DFT results

4H-SiC(000-1) with one H on each top C atom, after adsorbing 6.1 O per nm², 0.98 nm² cell by r2SCAN+rVV10 (remark: a rebuilt layer, which a real surface needn't reach; on the hexagonally stacked one of this polytype's two terraces; this coverage is unstable against its neighbours, or a lower structure was missed) => ⟨q$_{Bader}$⟩ before modification, lifted surface Si bonded to 3 added O 2.91 e, final mean Bader charge on lifted surface Si with 3 bonds to added O 3.17 e, mean intact Si–C back-bond length prior to modification for a raised surface Si atom that binds 3 added O 1.873 Å, average length of the remaining back bonds to C on the modified surface, for lifted surface Si binding 3 added O 1.850 Å